additional Cl atom in a-Ta2N, single cell, lowest-energy site, Ta neighbors at 2.44, 2.46, 2.50 and 2.72 Å, no ZPE
functional: r2SCAN
remark: not checked against measurements; a cell of the glass isn't fully settled; a learned potential made the glass
solution energy at the most stable site (per atom, from Cl2 gas): -0.78 eV

the gas-phase dissociation AlBrI⁻ → AlBr + I⁻
functional: ωB97M-V//ωB97X-D3(BJ)
remark: not checked against measurements
dissociation energy at 0 K: 1.12 eV

rhombohedral indium gallium zinc oxide (ZnInGaO4) [R3m], titanium-for-gallium substitution, modeled as ordered, q = +1 defects at 1E20/cm³, no phonon scattering by electrons or holes
functional: r2SCAN + T-matrix and Boltzmann transport
remark: this method missed its lab check on dopants that give free carriers; the defect's scattering is probably a little low; the real, disordered material conducts heat much less well
mean phonon-defect scattering rate (0.5 THz): 0.0043 ns⁻¹
mean phonon-defect scattering rate (1 THz): 0.060 ns⁻¹
mean phonon-defect scattering rate (1.5 THz): 0.27 ns⁻¹
mean phonon-defect scattering rate (2 THz): 0.90 ns⁻¹
mean phonon-defect scattering rate (3 THz): 25 ns⁻¹
mean phonon-defect scattering rate (4 THz): 11 ns⁻¹

aqueous In-P scission with HBr as the etching species (InCl2(H2O)-PH2 cluster for InP), 3 additional explicit water molecules, 1 M preassociated etchant, incoming ligand binds to the metal first
functional: ωB97M-V/C-PCM//B3LYP-D4
remark: this method missed its lab check; the metal has fewer neighbors than in many solids, so may react far more easily than its film; the metal may hold too few waters; ωB97M-V's barriers on metals are below measured ones
Gibbs energy barrier at 25 °C (largest rise from the reactants or any minimum reached first): 42.7 kJ/mol
log10 of the Eyring rate per bond in s⁻¹ (25 °C, 1 mol/L of preassociated etchant): 5.3

heavily doped InGaZnO4 (R3m) in which 3.1×10²¹ germanium atoms per cm³ replace 25% of the indium atoms, non-SOC calculation, crystal with distinct Ga and Zn layers, ordered array of charge-neutral dopants, undoped lattice constants from r2SCAN
functional: HSE06 on r2SCAN geometries
remark: not checked against measurements
number of free electrons per dopant: 1
calculated band gap of the undoped host: 2.996 eV

unsupported 6-cation-layer HfO2 (110) slab cleaved from the tetragonal P42/nmc phase, Miller indices referred to a 3.6 × 3.6 × 5.2 Å cell, 1×2 surface cell, clean surfaces, symmetry-constrained
functional: LDA on r2SCAN+rVV10 geometries
remark: not checked against measurements
energy of the crystal that it was cut from relative to the bulk monoclinic (P21/c) phase: 114.6 meV per cation

gas-phase ion-pair formation e⁻ + SiHMe(OEt)2 → SiMe(OEt)2⁺ + H⁻ + e⁻
functional: r2SCAN-D4//ωB97X-D3(BJ)
remark: not checked against measurements
thermochemical threshold energy at 0 K: 9.02 eV

AlMe3 adsorbed on Ge(100)-(2×1), with one OH and one H on each dimer, and every OH on the same side of the row, coverage 0.78 per nm², reacted: split into AlC2H7O (with OH from the surface, on O) and CH3 (on Ge), 1 Al-C bond opened
functional: ωB97M-V//r2SCAN+rVV10
remark: not checked against measurements; counts from the monomer, though the vapour can be largely dimers; other products may be lower
reactive adsorption energy from the gas (negative if exothermic): -2.81 eV

a 4-layer stack of WS2 in AbA BcB CaC AbA stacking, sites lettered from the bottom, anions in capitals, in an applied vertical field D/ε0, positive upward, atoms held fixed
functional: LDA
remark: not checked against measurements
out-of-plane electronic polarizability per area over ε0 (slope of the potential step against the field): 20.72 Å

orthorhombic titanium disilicide (TiSi2) [Fddd], tungsten-for-silicon substitution
functional: PBEsol on r2SCAN geometries
remark: not checked against measurements
solution energy (against bulk W and bulk Si): 2.19 eV

5-layer stack of WSe2 in AbA BaB CbC BcB CbC stacking, atomic planes listed from the bottom, A/B/C for anions and a/b/c for cations
functional: LDA
remark: not checked against measurements
valence band maximum relative to the vacuum above: -5.040 eV
conduction band minimum relative to the vacuum above: -4.103 eV

Si self-diffusion along the Σ5 (310)[001] symmetric tilt grain boundary in diamond-cubic Si, charge state q = 0
functional: DD-PBE0
remark: not checked against measurements; not relaxed in its magnetic state
formation energy of the Si vacancy: 2.24 eV

wurtzite AlN with Mg on 25% of the cation sites and Ta on 12.5% of the cation sites, (0001) film at -2% biaxial strain, one quasi-random Al30Mg12Ta6N48 cell, lowest unconstrained path found for polarization reversal in 48 formula units
functional: r2SCAN
remark: not checked against measurements
switching barrier: 61.3 meV per formula unit

atomic Br adsorbate/HfN(100) (mixed Hf/N termination)
functional: detailed balance with unit sticking on rev-vdW-DF2
remark: this method missed its lab check on binding energies; the program warned about an electronic state
log10 of the desorption rate constant in s⁻¹ (200 °C): -31.1
log10 of the desorption rate constant in s⁻¹ (300 °C): -23.3
log10 of the desorption rate constant in s⁻¹ (400 °C): -17.8

low-cristobalite SiO2(101) carrying 4.9 single (Q³) SiOH groups per 100 Å², reaction O-SiH2(NEt2)* + NH2 → O-SiH2(NEtCHMe)* + NH3 (hydrogen abstraction by a radical; following O-H* + SiH2(NEt2)2 → O-SiH2(NEt2)* + HNEt2; the grafted Si is bonded to one O of the surface), cell area 1.63 nm²
functional: r2SCAN+rVV10
highest occupied level of the slab (before the step, relative to vacuum): -6.23 eV
lowest unoccupied level of the slab (before the step, relative to vacuum): -1.05 eV
change in the cell's outward dipole (at the transition state, from the surface before the step): -0.37 e Å

wurtzite-type ZnO with magnesium on 50% of the cation sites, segregated to every second (0001) plane, Zn24Mg24O48 supercell, cell relaxed to zero stress, no domain walls
functional: r2SCAN
remark: not checked against measurements
piezoelectric constant e33: 1.49 C/m²
piezoelectric constant e31: -0.60 C/m²
piezoelectric constant e15: -0.44 C/m²
piezoelectric constant e31,f of a clamped film: -1.44 C/m²

Cu2O(100) with 5.6 bridging OH per nm² (a model of copper's native oxide), tricarbonyl(trimethylenemethane)ruthenium adsorbed on a full inhibitor layer of bis(dimethylamino)dimethylsilane (bound by SiMe2(NMe2)2 + H* → SiC4H12N* + C2H7N; 1.4 per nm²), less one molecule per cell,, 1.43 nm² cell
functional: transition-state theory on rev-vdW-DF2//r2SCAN+rVV10
remark: not checked against measurements; with estimated vibrations
log10 of the rate constant of molecular desorption in s⁻¹ (150 °C): 12.1

bare α-Al2O3(0001), surface O atom (bonded to 2 Al, and to Mo of the adsorbate; 0.1 Å below the adsorbate-free surface's top heavy atom) beside the adsorbed product of the step MoCl5 → MoCl4* + Cl*, coverage 0.73 per nm²
functional: r2SCAN+rVV10
remark: the product may have lower forms
shortest bond length O-Al: 1.87 Å
longest bond length O-Al: 1.95 Å
bond length O-Mo (to the adsorbate): 1.87 Å

CuAu-I GaAlAs2, antimony-for-gallium substitution, alloy with ordered site occupancies
functional: G₀W₀@r2SCAN + r2SCAN relaxation energies
remark: not converged with the cell's size; not checked against measurements
transition level above valence band (+2/+1): 0.84 eV
transition level above valence band (+1/0): 1.28 eV

the reaction CH3F* → CH3* + F* on Cu(111)
functional: RPBE//rev-vdW-DF2
energy of the transition state relative to the gas-phase reactant: 1.58 eV

amorphous Ta2O5 with 4.7 OH per nm², reaction Ru(tmm)(CO)3 → Ru(tmm)(CO)2* + CO (Ru(tmm)(CO)3 = tricarbonyl(trimethylenemethane)ruthenium) at a full inhibitor layer of acetylacetone (enol) (bound by Hacac + OH* → C5H7O2* + H2O; 3.1 per nm²), 1.27 nm² cell
functional: r2SCAN+rVV10
remark: not checked against measurements; an unconfirmed saddle; one patch of a glass that a learned potential made; the slab has a lower form
transition-state energy (relative to the separated reactants): 1.31 eV
activation barrier (from the adsorbed state): 2.03 eV
shift of the transition-state energy by the inhibitor (inhibited less uninhibited surface, each at its best site): 0.62 eV

unpassivated β-Si3N4 (0001) surface, etch step SF4(g) → 3 F (each on 1 Si) + SF (on 1 N), with the surface's Si-N parted (SF4 breaking its S-F bond), cell area 1.50 nm²
functional: rev-vdW-DF2//r2SCAN+rVV10
remark: not checked against measurements; the surface is metastable, as it has a lower form
reaction energy (from the separated reactants to the product): -7.84 eV

gaseous IrH, name: iridium monohydride
functional: ωB97M-V//ωB97X-D3(BJ)
remark: not checked against measurements; includes a large, rough spin-orbit shift
vertical electron affinity: 1.13 eV
adiabatic electron affinity: 1.14 eV
anion vertical detachment energy: 1.13 eV

clean Ru(0001), reaction HfCp(NMe2)3 → Hf(C5H5)(NMe2)2* + NMe2* (HfCp(NMe2)3 = (cyclopentadienyl)tris(dimethylamido)hafnium) at a full inhibitor layer of C6H6 (bound by C6H6 → C6H6*; 2.5 per nm²), surface cell area 1.57 nm²
functional: optB88-vdW//r2SCAN+rVV10
remark: not checked against measurements; the inhibitors move aside, over an unknown barrier
reaction energy (from the separated reactants to the adsorbed products): 1.26 eV

tetragonal (P42/nmc) ZrO2 with Y on 12.5% of the cation sites and compensating vacancies on 3.12% of the O sites, with the dopants clustered on neighbouring sites, Zr28Y4O62 cell at its equilibrium lattice parameters
functional: PBEsol
remark: the same calculation in r2SCAN+rVV10 missed its lab check; the polar phase is strongly distorted
energy relative to the polar Pca21 phase: -29.1 meV per formula unit

the gas-phase reaction Hf(NEt2)4 + H2S → Hf(NEt2)3(SH) + HNEt2
functional: transition-state theory on PBE0-D3(BJ)
remark: not checked against measurements; the barrier from the reactants' complex may be much higher
log10 of the rate per molecule in s⁻¹ under 100 Pa of the co-reactant (200 °C): 1.6
log10 of the rate per molecule in s⁻¹ under 100 Pa of the co-reactant (300 °C): 1.6
log10 of the rate per molecule in s⁻¹ under 100 Pa of the co-reactant (400 °C): 1.6

wurtzite GaN [P63mc], interstitial H, charge +1, C3v symmetry
functional: RPBE at r2SCAN's lattice
bond length H-N (at the defect): 1.013 Å

clean AlN(10-10), intact adsorbed CO2, at a coverage of 1.08/nm²
functional: r2SCAN on r2SCAN+rVV10 geometries
shift of the vacuum level by the adsorbate (relative to the adsorbate-free surface): 0.59 eV

ZrO2 in the tetragonal P42/nmc structure with Gd replacing 12.5% of the cations, charge-balanced by vacancies on 3.12% of the O sites, epitaxially strained to the (111) plane of the polar phase at 0% biaxial strain, in its own lowest-energy orientation, single Zr28Gd4O62 SQS
functional: r2SCAN+rVV10
remark: the tetragonal cell is distorted, and is tetragonal only on average
density: 6.301 g/cm³
effective polar phonon frequency: 250 cm-1

gas-phase dissociative ionization e⁻ + AsMe2(NHMe) → AsMe2 + NHMe⁺ (rearranged) + 2 e⁻
functional: ωB97M-V//ωB97X-D3(BJ)
remark: not checked against measurements
thermochemical threshold energy at 0 K: 8.59 eV

amorphous oxide of In and Zn in the atomic ratio 1:3, O atom (bonded to 4 Zn; 3.19 Å from the defect) at interstitial H (charge -1; as H on metal; nearest metals Zn at 1.7 Å, Zn at 1.7 Å, Zn at 2.6 Å, Zn at 2.6 Å and Zn at 2.7 Å)
functional: r2SCAN
remark: such values missed their lab check; a learned potential made the glass; usually not the lowest form at this charge
quadrupole coupling C_Q of ¹⁷O: 1.78 MHz
field-gradient asymmetry η: 0.77

gaseous (CH2SiH2)3⁺, doublet, cation of: 1,3,5-trisilacyclohexane
functional: ωB97X-D3(BJ)
lowest Hirshfeld spin population on one SiH2 group: 0.00
highest Hirshfeld spin population on one SiH2 group: 0.24